Simulation summary

SevenNet-l3i5 (machine-learned potential) predicts that the (0001) surface of Cu3Sn (P63/mmc) (4.3 Å film) has a surface energy of 0.83 J/m2.

SevenNet-0 (machine-learned potential) gives the (100) surface plane of Ge1 Sb1 Ti1 (P4/nmm) (slab thickness = 7.4 Å) a surface energy of 0.98 J/m2.

DFT-PBE predicts that the (10-10) surface plane of ordered Mg0.5Cd0.5Se (P63mc) (slab thickness = 7.5 Å) has a surface energy of 0.38 J/m2.

EAM (force field) predicts that the (10-11) surface plane of Fe1 Ni1 (R-3m) (slab thickness = 8.5 Å) has a surface energy of 1.74 J/m2.

DFT-PBEsol gives the (0001) surface of eta-TiNi3 (P63/mmc) (10.3 Å film) a surface energy of 2.44 J/m2.

DFT-PBEsol predicts that the (001) surface plane of Ba1 Mo1 S4 (I41/a) (slab thickness = 12.2 Å) has a surface energy of 0.18 J/m2.

DFT (LDA) predicts that the (010) surface plane of Cd1 Se1 Sn2 Te2 (P21/m) (slab thickness = 8.8 Å) (remark: doubtful: it includes the strain energy of another functional's geometry) has a surface energy of 0.34 J/m2.

DFT-PBE gives the (010) surface plane of ordered Zr0.5Hf0.5O2 (P21/m) (slab thickness = 6.9 Å) (remark: doubtful: it includes the strain energy of another functional's geometry) a surface energy of 1.16 J/m2.